Calculated properties

* Ba2PtZrO6 in Fm-3m: r2SCAN shifted to the HSE06 gap refractive index at long wavelengths 2.22, electronic permittivity 4.92, refractive index at 589 nm 2.28, Abbe number 26, onset of direct absorption at 1 per μm 3.77 eV, calculated onset above band gap 0.45 eV
* MgAl2H8 (magnesium aluminum hydride) in P-3m1, #164: r2SCAN+rVV10 shifted to the HSE06 gap refractive index at long wavelengths 1.68, electronic permittivity 2.81, refractive index at 589 nm 1.71, birefringence at long wavelengths 0.019, birefringence at 589 nm 0.021, Abbe number 28
* C8H12Cd2O11 in P-1: r2SCAN+rVV10 shifted to the HSE06 gap refractive index at long wavelengths 1.65, electronic permittivity 2.72, refractive index at 589 nm 1.67, birefringence at long wavelengths 0.144, birefringence at 589 nm 0.152, Abbe number 57
* La3ZnGaSe7 in P63: r2SCAN+rVV10 shifted to the HSE06 gap refractive index at long wavelengths 2.70, electronic permittivity 7.27, refractive index at 589 nm 2.92, birefringence at long wavelengths 0.098, birefringence at 589 nm 0.113, onset of direct absorption at 1 per μm 3.00 eV
* CsH2F3 in P212121: r2SCAN shifted to the HSE06 gap refractive index at long wavelengths 1.40, electronic permittivity 1.95, refractive index at 589 nm 1.40, birefringence at long wavelengths 0.004, birefringence at 589 nm 0.004, Abbe number 100
* Na3Nd2TbSe6 in C2/m: r2SCAN+rVV10 shifted to the HSE06 gap refractive index at long wavelengths 2.39, electronic permittivity 5.71, refractive index at 589 nm 2.56, birefringence at long wavelengths 0.138, birefringence at 589 nm 0.187, onset of direct absorption at 1 per μm 3.35 eV
* LiZr2(PO4)3 in R-3c: r2SCAN shifted to the HSE06 gap refractive index at long wavelengths 1.66, electronic permittivity 2.77, refractive index at 589 nm 1.68, birefringence at long wavelengths 0.010, birefringence at 589 nm 0.010, Abbe number 50
* Sr(SeH)Br in C2/m, #12: r2SCAN+rVV10 shifted to the HSE06 gap refractive index at long wavelengths 1.82, electronic permittivity 3.30, refractive index at 589 nm 1.86, birefringence at long wavelengths 0.019, birefringence at 589 nm 0.021, Abbe number 25